Computed values

[r2SCAN ΔSCF on r2SCAN+rVV10 geometries] hexagonal La2O3 with a bare (0001) surface, surface O atom (bonded to O and 3 La; 1.4 Å below the adsorbate-free surface's top heavy atom) beside reacted F2 (split into 2 × F (on La)), coverage 0.83 per nm² (remark: its lab check passed, but had no case like this; the substrate's O line converged slowly; other products may be lower): initial-state part of the O 1s shift (relative to the substrate's own line) = 2.62 eV